First-principles data

compound, space group, case, functional, remark, result
amorphous SiO2 with 4.1×10¹⁴ OH/cm², -, "isopropoxodimethylaluminium adsorbed on a full inhibitor layer of (dimethylamino)trimethylsilane (bound by SiMe3(NMe2) + H* → SiC3H9* + C2H7N; 2.8 per nm²), A = 1.45 nm² per cell", HSE06-D3(BJ)//r2SCAN+rVV10, not checked against measurements; one patch of a glass that a learned potential made; the slab has a lower form, non-dissociative adsorption energy (negative if bound) -0.70 eV
nitrogen substituting for oxygen in amorphous InGaZnO4 generated with a cooling rate of 270 K/ps, -, "on a fourfold-coordinated O site with Zn (1.89, 1.95, 2.10 Å) and In (2.17 Å) neighbors in the pristine host", HSE06 (relaxed in HSE06), "a learned potential made the glass; not checked against measurements, and a related check on crystals missed; one site in one model", donor level (0/+) below Ec 0.79 eV; acceptor level (−/0) below Ec 1.25 eV; transition level (−/+) above Ev 1.43 eV; donor level (0/+) above Ev 1.66 eV; acceptor level (−/0) above Ev 1.20 eV
MgO, Fm-3m, "As on Mg's site, charge +3, no free-carrier scattering, 1e20 defects/cm³", r2SCAN + T-matrix and Boltzmann transport, this method missed its lab check on dopants that give free carriers; the defect's scattering is probably a little low, "κL (300 K, boundary MFP 20 nm) 15.7 W m-1 K-1; κL (300 K, boundary MFP 100 nm) 23.9 W m-1 K-1; κL (300 K, boundary MFP 1000 nm) 31.9 W m-1 K-1"
W on Ga's site with added H near the interface of amorphous Al2O3 on amorphous InGa3Zn2O8, -, 0.6 Å into the amorphous InGa3Zn2O8 from interface 1, HISS, one site in one model; includes a wider rearrangement of the stack; the passivant doesn't stay bonded at the defect; an unsure charge correction; not checked against measurements, "passivation reaction energy referenced to H2 molecules, with the Fermi level at mid-gap of amorphous InGa3Zn2O8 (negative = exothermic) -3.97 eV"
clean platinum (111) surface, -, "ordered monolayer of the thiol C6H6S (R-SH → RS* + ½ H2, R = phenyl), 4.28 × 10¹⁴ molecules/cm², 2 per cell", rev-vdW-DF2, this kind of calculation missed its lab check; such tilts were far too large, mean chain tilt from the substrate normal 32.5 deg
CNH* dissociation to NH* and C* over Si-terminated tetragonal WSi2 (112), -, -, harmonic transition-state theory on optB88-vdW//rev-vdW-DF2, "the same calculation in rev-vdW-DF2 missed its lab check on barriers; the surface itself rearranges; the barrier may be too low, as DFT didn't follow the whole path", "log10 k_fwd (s⁻¹) at 200 °C 4.3; log10 k_fwd (s⁻¹) at 300 °C 5.9; log10 k_fwd (s⁻¹) at 400 °C 7.1; log10 of the site-normalized backward rate constant in s⁻¹ at unit coverages, 300 °C 1.9"
gaseous BCl2(NSi2H6), -, name: dichloro(disilylamino)borane, PBE0-D3(BJ)//ωB97X-D3(BJ), -, IP_vert 10.17 eV
the gas-phase dissociative electron attachment e⁻ + SF2Cl → SF2⁻ + Cl, -, -, PBE0-D3(BJ)//ωB97X-D3(BJ), not checked against measurements, thermochemical threshold at 0 K -0.23 eV
clean cobalt (0001) surface, -, "ordered monolayer of the sulfonic acid C8H18O3S (R-SO3H → RSO3* + ½ H2, R = octyl)", optB88-vdW on rev-vdW-DF2 geometries, "not checked against measurements; a small difference, which magnifies errors", "incremental reaction energy per added molecule (3.17 → 3.81 nm⁻², negative if exothermic) -2.3 eV; incremental reaction energy per added molecule (3.81 → 4.76 nm⁻², negative if exothermic) -2.7 eV"
perovskite-phase BaTiO3 with 2 lanthanum substituted for barium and 1 barium vacancy for every 8 formula units, -, "energetically most favorable arrangement found, stress-free monoclinic cell (Cm)", DFT (PBEsol), not checked against measurements, "lowest non-acoustic phonon frequency at the gamma point (39-atom cell, LO-TO splitting omitted) 67 cm-1; maximum zone-center optical frequency ω_max for the 39-atom cell excluding LO-TO splitting 795 cm-1"
cubic scandium oxide, #206, C substitutional on O, DD-RSH-CAM, the host's gap may be too wide, transition level (2+/4+) above Ev 3.66 eV; transition level (2+/4+) below Ec 3.62 eV; double donor level (+/2+) above Ev 4.01 eV; double donor level (+/2+) below Ec 3.27 eV; double acceptor level (2−/−) above Ev 4.94 eV; double acceptor level (2−/−) below Ec 2.34 eV
isolated Rb⁰–Ta⁰ atom pair, -, "lowest electronic state found, relative to the separated-atom limit", scalar-relativistic r2SCAN, not checked against measurements, interaction energy at a separation of 0.35 Å 9177.5 eV; interaction energy at a separation of 0.4 Å 6281.9 eV; interaction energy at a separation of 0.45 Å 4433.2 eV; interaction energy at a separation of 0.5 Å 3171.2 eV; interaction energy at a separation of 0.6 Å 1659.2 eV; interaction energy at a separation of 0.7 Å 935.6 eV
gaseous NbCl⁺, -, "quartet, cation of: niobium monochloride", ωB97X-D3(BJ), -, distance between Nb and Cl 2.184 Å
tetragonal hafnium oxide (HfO2), #137, "Mg substitutional on Hf, each chemical potential set to the energy per atom of the pure element", r2SCAN with HSE06 band edges, not checked against measurements, defect formation enthalpy with the Fermi energy at midgap 3.45 eV; preferred defect charge q with the electron chemical potential at mid-gap -2 e
SiO2/Ge(001) interface, -, mean line of the regular O atoms inside the amorphous SiO2 in a stack, PBEsol ΔSCF on HSE06 geometries, one small model of the interface, "O 1s core-level binding energy referenced to the Ge VBM, calibrated against one measured line 532.53 eV"
rhombohedral lanthanum aluminate, #167, Sn substitutional on La, DD-RSH-CAM, r2SCAN misplaces the host's 4f levels; the host's gap may be too wide; this method missed its lab check, transition level (−/+) above Ev 3.14 eV; transition level (−/+) below Ec 3.24 eV
orthorhombic Rb2LaNb2O7, #63, "r2SCAN-relaxed structure, c < b < a", HSE06 + Boltzmann transport with a constant relaxation time, "the same calculation in r2SCAN missed its lab check on Hall coefficients for a constant mean free path; the mean Hall coefficient's sign depends on the scattering that is assumed; may not be converged; so anisotropic that a polycrystal's value can lie far from the mean; numerically unsure, as it hardly conducts in one direction", "weak-field ordinary Hall coefficient at 295 K with the magnetic field along the a axis -11.3 ×10⁻¹⁰ m³/C; ordinary RH at 295 K (H ∥ b, low-field limit, negative if electron-like) 5.88 ×10⁻¹⁰ m³/C; low-field ordinary RH (295 K, H ∥ c) 3.22 ×10⁻¹⁰ m³/C; 295 K ordinary Hall coeff. (low field, avg. over directions, − for electrons, + for holes) -0.727 ×10⁻¹⁰ m³/C"
AlHF* → AlH* + F* on Ir(111), -, -, harmonic transition-state theory on r2SCAN+rVV10//rev-vdW-DF2, the same calculation in rev-vdW-DF2 missed its lab check on barriers, "log10 of the site-normalized backward rate constant in s⁻¹ at unit coverages, 300 °C 13.1"
fully strained (unrelaxed in-plane) epitaxial Ta layer on Pt(110), -, film thickness of 2 monolayers, r2SCAN+rVV10, the program warned about an electronic state; the slab's magnetism may be an artefact, "Φ 4.19 eV; minimum first-layer–substrate Pt distance 2.72 Å; mean Bader charge per first-layer atom 0.87 e; absolute value of the Hirshfeld-projected spin moment per atom, top layer 0.44 μB; top-layer d-band center, εd − EF 0.94 eV"
amorphous Si3N4 surface with 4.3 NH2 nm⁻² and 4.3 NH nm⁻², -, "reaction [C5H9O2]* + HfCl4 → Cl* + [C5H9O2]HfCl3 at a full inhibitor layer of pivalic acid (bound by tBuCOOH + NH2* → C5H9O2* + NH3; 3.4 per nm²), less one molecule per cell,, A = 1.16 nm² per cell", optB88-vdW//r2SCAN+rVV10, not checked against measurements; its edge-sharing tetrahedra may be unusually reactive; one patch of a glass that a learned potential made; the slab has a lower form, "reaction energy before product desorption, relative to the separated reactants -0.54 eV; reaction energy from the separated reactants to the separated products 0.26 eV"
the gas-phase dissociative electron attachment e⁻ + SiHI → SiH⁻ + I, -, -, CCSD(T)//ωB97X-D3(BJ), not checked against measurements, thermochemical threshold at 0 K 1.69 eV
electron-attachment-induced fragmentation of vapor-phase HfF2(NH3) into HfF(NH3)⁻ and neutral F, -, -, B2GP-PLYP-D3(BJ)//ωB97X-D3(BJ), not checked against measurements; the spin-orbit correction may lower a closed shell slightly too much; a ground state's spin is unsure, thermochemical threshold at 0 K 6.59 eV
cubic copper (Cu), #225, "Mg_Cu-H_i pair, separated by 2.02 Å, 4 host atoms adjacent to both, 5 Cu around H, 108-site supercell", RPBE on rescaled r2SCAN geometries, not checked against measurements, "E_bind (> 0 attractive, < 0 repulsive) -0.004 eV"
bare RuAl(110), -, "surface Al atom (bonded to 6 Ru and 3 Al, and to 2 C and Co of the adsorbate; 0.2 Å below the adsorbate-free surface's top heavy atom) beside intact adsorbed dicobalt hexacarbonyl tert-butylacetylene, coverage 1.00 per nm²", PBEsol ΔSCF on r2SCAN+rVV10 geometries, "its lab check passed, but had no case like this; its calibration, in a metal, may not carry over; at best metastable, as a reacted form is lower", binding energy Eb of the aluminum 2p3/2 level with respect to the Fermi energy after calibration to one experimental line 72.33 eV